{"compound": "C11H11N9O3", "space_group": "P-1", "method": "r2SCAN+rVV10", "hole mass 6° off [10−1] [m_0]": 3.5, "hole effective mass at 20° from the normal to the ac plane [m_0]": 14, "hole mass 14° off [111] [m_0]": 32}
{"compound": "ZnCu4Sc", "space_group": "F-43m", "method": "r²SCAN", "electric field gradient Vzz at Sc [×10²¹ V/m²]": 0.00, "electric field gradient Vzz at Cu [×10²¹ V/m²]": -5.94, "asymmetry parameter of the electric field gradient at Cu": 0.00, "magnitude of e²qQ/h at the Cu site [MHz]": 31.6, "highest nuclear quadrupole resonance frequency of copper [MHz]": 15.8, "electric field gradient Vzz at Zn [×10²¹ V/m²]": 0.00}
{"compound": "Y3Ru2Ga4", "space_group": "C2/m", "method": "r²SCAN", "mean atomic volume [A^3/atom]": 19.9}
{"compound": "C12H14N10O", "space_group": "P-1", "method": "r2SCAN+rVV10", "me* [m_0]": 3.90}